DFT results

| Crystal | Symmetry | System | Theory | Remark | Result |
|---|---|---|---|---|---|
| tetragonal Mo4W | I4/m | - | DFT-LDA | - | density of states within about 0.2 eV of the Fermi level 0.570 states/eV per atom |
| monoclinic MnNb4C2S4 | P2/m | +3% strain applied along the [100] axis | MACE-MPA-0 (machine-learned potential) | - | energy relative to the unstrained cell 7.690 meV/atom; uniaxial stress, positive in tension 5.309 GPa |
| cubic AgBa2Sb | Fm-3m | biaxially strained by +3% in the (001) plane, cell otherwise fixed | optB88-vdW | - | calculated band gap 0.2 eV |
| monoclinic Al6P2As3Sb | Cm | - | r2SCAN+D3(BJ) | doubtful: it includes the strain energy of another functional's geometry | formation energy -0.6 eV/atom |